Computed values

| Compound | Case | Functional | Result | measured |
|---|---|---|---|---|
| ceria (CeO₂) | +1% biaxial strain in the (001) plane | SevenNet-0 (machine-learned potential) | frequency of the lowest Γ-point optical mode (negative values denote imaginary frequencies) 213.6 cm^-1 | - |
| zinc-blende ZnSe | - | PBEsol | E_form -0.7 eV per atom | formation enthalpy = -163 kJ/mol (298 K) |